1. monoclinic hafnium oxide in P2_1/c, Si–Si complex (Si(Hf)–Si(Hf)), net spin 0 μB at charge 0 and 1 μB at charge -1: HISS (remark: one charge is never the lowest (negative U); such values missed their lab check) vertical absorption energy for exciting an electron from the defect at charge -1 to the conduction band 3.76 eV
2. a-GaZnO (Ga:Zn = 1:2), Zn atom (bonded to 3 O; 3.28 Å from the defect) at an O vacancy (charge +2; the missing O was bonded to 1 Ga and 3 Zn; nearest metals Zn at 2.3 Å, Zn at 2.8 Å, Zn at 3.3 Å, Zn at 3.3 Å and Zn at 3.6 Å): DFT (r2SCAN) (remark: such values missed their lab check; a learned potential made the glass; includes a lasting rearrangement of the glass) ⁶⁷Zn NMR quadrupolar coupling parameter C_Q 55.5 MHz, η_Q 0.37
3. V_Ga(H)_2 defect near the interface of an Al2SiO5 overlayer on GaN(0001), 3.5 Å into the GaN from interface 1, the Ga face, (0001), of GaN against Al2SiO5: hybrid DFT (HSE06) (remark: one site in one model; includes a wider rearrangement of the stack; a broken-symmetry spin state; not checked against measurements) binding energy of 2 H relative to free atoms (positive = bound), in charge state +1 before and after 7.94 eV
4. elementary step SiH2Cl2(ads) → SiH2Cl(ads) + Cl(ads) on NiSi(111) terminated by both Ni and Si, at a 1-dimethylamino-2-propoxide precoverage of 1.9 nm⁻², 1.54 nm² cell, dmap: 1-dimethylamino-2-propoxide: optB88-vdW//rev-vdW-DF2 (remark: not checked against measurements; an adsorbed state may be short-lived; only a state on top of the layer, and a chemisorbed one may have been missed; the layer has a lower arrangement that the search missed) Δ_rE for separately adsorbed species -1.37 eV